Calculated properties

MnCl2(10-14), reaction Mn* + 2 Cl* + 2 CNCH3(g) → Mn vacancy + MnCl2(CNCH3)2(g) at a top Mn atom (originally bonded to 5 Cl), 1.58 nm² cell / HSE06-D3(BJ)//r2SCAN+rVV10 (remark: not checked against measurements) / overall ΔE per removed atom 1.28 eV